First-principles data

- L12 ScPd3, r2SCAN structure: r²SCAN + spin-orbit coupling Sharvin conductance per unit area through the (001) plane 0.575 ×10¹⁵ S/m², Sharvin conductance per unit area through the (110) plane 0.619 ×10¹⁵ S/m², Sharvin conductance per unit area through the (111) plane 0.649 ×10¹⁵ S/m²
- orthorhombic CaPtCd (Pnma, no. 62), r2SCAN structure, axes b < a < c: HSE06 Sharvin conductance per unit area through the (111) plane 0.458 ×10¹⁵ S/m²